r2SCAN predicts that Y$_{3}$MgRh$_{3}$Zn$_{2}$ [No. 38] has a resistivity rise at 300 K of 0.35 % per K, a resistivity at 77 K of 6.9 μΩ cm, a resistivity of 8nm wire along best of three axes at 300 K of 44 μΩ cm, a current weighted mean free path at 300 K of 5.8 nm, a Drude lifetime at 300 K of 10 fs and an electronic thermal conductivity by Wiedemann Franz at 300 K of 21 W/(m K).

r2SCAN predicts that B2 RhBe has a resistivity rise at 300 K of 0.40 % per K, a resistivity at 77 K of 0.72 μΩ cm, a resistivity of 8nm wire along best of three axes at 300 K of 12 μΩ cm, a current weighted mean free path at 300 K of 9.8 nm, a Drude lifetime at 300 K of 10 fs and an electronic thermal conductivity by Wiedemann Franz at 300 K of 120 W/(m K).

r2SCAN gives Zr5Si4 [P41212] a resistivity rise at 300 K of 0.38 % per K, a resistivity at 77 K of 10 μΩ cm, a resistivity of 8nm wire along best of three axes at 300 K of 95 μΩ cm, a current weighted mean free path at 300 K of 3.6 nm, a Drude lifetime at 300 K of 12 fs and an electronic thermal conductivity by Wiedemann Franz at 300 K of 8.9 W/(m K).

r2SCAN gives Pd$_{3}$Se$_{4}$ [No. 227] a resistivity rise at 300 K of 0.35 % per K, a resistivity at 77 K of 10 μΩ cm, a resistivity of 8nm wire along best of three axes at 300 K of 78 μΩ cm, a current weighted mean free path at 300 K of 4.8 nm, a Drude lifetime at 300 K of 11 fs and an electronic thermal conductivity by Wiedemann Franz at 300 K of 13 W/(m K).

r2SCAN predicts that HfCu2P2 [P-3m1] has a resistivity rise at 300 K of 0.38 % per K, a resistivity at 77 K of 3.5 μΩ cm, a resistivity of 8nm wire along best of three axes at 300 K of 52 μΩ cm, a current weighted mean free path at 300 K of 20 nm, a Drude lifetime at 300 K of 30 fs and an electronic thermal conductivity by Wiedemann Franz at 300 K of 30 W/(m K).

r2SCAN gives SrAu$_{4}$Cd$_{2}$ [No. 139] a resistivity rise at 300 K of 0.34 % per K, a resistivity at 77 K of 3.1 μΩ cm, a resistivity of 8nm wire along best of three axes at 300 K of 31 μΩ cm, a current weighted mean free path at 300 K of 13 nm, a Drude lifetime at 300 K of 12 fs and an electronic thermal conductivity by Wiedemann Franz at 300 K of 53 W/(m K).

PBEsol+SOC predicts that Pt2Te [P63/mmc] has a resistivity rise at 300 K of 0.35 % per K, a resistivity at 77 K of 3.6 μΩ cm, a resistivity of 8nm wire along best of three axes at 300 K of 31 μΩ cm, a current weighted mean free path at 300 K of 7.2 nm, a Drude lifetime at 300 K of 9.4 fs and an electronic thermal conductivity by Wiedemann Franz at 300 K of 41 W/(m K).

r2SCAN gives Y2Pd4P3 [I-4m2] a resistivity rise at 300 K of 0.35 % per K, a resistivity at 77 K of 14 μΩ cm, a resistivity of 8nm wire along best of three axes at 300 K of 69 μΩ cm, a current weighted mean free path at 300 K of 6.6 nm, a Drude lifetime at 300 K of 8.7 fs and an electronic thermal conductivity by Wiedemann Franz at 300 K of 11 W/(m K).

r2SCAN gives Zr$_{4}$GaN$_{2}$ [No. 63] a resistivity rise at 300 K of 0.40 % per K, a resistivity at 77 K of 4.5 μΩ cm, a resistivity of 8nm wire along best of three axes at 300 K of 28 μΩ cm, a current weighted mean free path at 300 K of 6.2 nm, a Drude lifetime at 300 K of 12 fs and an electronic thermal conductivity by Wiedemann Franz at 300 K of 19 W/(m K).

r2SCAN gives SmPdSb$_{2}$ [No. 129] a resistivity rise at 300 K of 0.34 % per K, a resistivity at 77 K of 11 μΩ cm, a resistivity of 8nm wire along best of three axes at 300 K of 57 μΩ cm, a current weighted mean free path at 300 K of 3.9 nm, a Drude lifetime at 300 K of 5.1 fs and an electronic thermal conductivity by Wiedemann Franz at 300 K of 14 W/(m K).

PBEsol+SOC predicts that Mg$_{4}$AuIn$_{2}$ [No. 139] has a resistivity rise at 300 K of 0.35 % per K, a resistivity at 77 K of 1.7 μΩ cm, a resistivity of 8nm wire along best of three axes at 300 K of 18 μΩ cm, a current weighted mean free path at 300 K of 15 nm, a Drude lifetime at 300 K of 13 fs and an electronic thermal conductivity by Wiedemann Franz at 300 K of 84 W/(m K).

r2SCAN gives ordered TiGe$_{0.25}$Si$_{1.75}$ [No. 24] a resistivity rise at 300 K of 0.42 % per K, a resistivity at 77 K of 1.0 μΩ cm, a resistivity of 8nm wire along best of three axes at 300 K of 26 μΩ cm, a current weighted mean free path at 300 K of 11 nm, a Drude lifetime at 300 K of 15 fs and an electronic thermal conductivity by Wiedemann Franz at 300 K of 52 W/(m K).

r2SCAN predicts that YRhGa [Pnma] has a resistivity rise at 300 K of 0.35 % per K, a resistivity at 77 K of 9.2 μΩ cm, a resistivity of 8nm wire along best of three axes at 300 K of 36 μΩ cm, a current weighted mean free path at 300 K of 3.7 nm, a Drude lifetime at 300 K of 7.5 fs and an electronic thermal conductivity by Wiedemann Franz at 300 K of 15 W/(m K).

PBEsol predicts that Ca$_{3}$Rh$_{2}$Ga$_{3}$ [No. 62] has a resistivity rise at 300 K of 0.35 % per K, a resistivity at 77 K of 26 μΩ cm, a resistivity of 8nm wire along best of three axes at 300 K of 110 μΩ cm, a current weighted mean free path at 300 K of 2.7 nm, a Drude lifetime at 300 K of 9.8 fs and an electronic thermal conductivity by Wiedemann Franz at 300 K of 5.5 W/(m K).

PBEsol+SOC gives IrAuSn$_{2}$ [No. 164] a resistivity rise at 300 K of 0.34 % per K, a resistivity at 77 K of 3.1 μΩ cm, a resistivity of 8nm wire along best of three axes at 300 K of 20 μΩ cm, a current weighted mean free path at 300 K of 8.0 nm, a Drude lifetime at 300 K of 8.8 fs and an electronic thermal conductivity by Wiedemann Franz at 300 K of 50 W/(m K).

r2SCAN predicts that CaBe$_{2}$Ge$_{2}$ [No. 129] has a resistivity rise at 300 K of 0.40 % per K, a resistivity at 77 K of 1.5 μΩ cm, a resistivity of 8nm wire along best of three axes at 300 K of 28 μΩ cm, a current weighted mean free path at 300 K of 18 nm, a Drude lifetime at 300 K of 14 fs and an electronic thermal conductivity by Wiedemann Franz at 300 K of 61 W/(m K).